* missing Si atom near the SiO2/4H-SiC(1-100) interface, 5.6 Å into the 4H-SiC from interface 2, at a site bonded to 4 C: HSE06 hybrid DFT (remark: one site in one model; this method missed its lab check) isotropic C-13 hyperfine parameter of the atom with the largest spin population, charge -3 132.5 MHz